DFT results

Formula	Space group	Method	Remark	AgBC₄N₄–AgBC₄P₄ mixing energy (P-43m endmembers as reference) [meV/atom]
AgBC₄P₂N₂	Cmm2	r²SCAN	doubtful: the cell and its end members may not have kept one structure	-32.56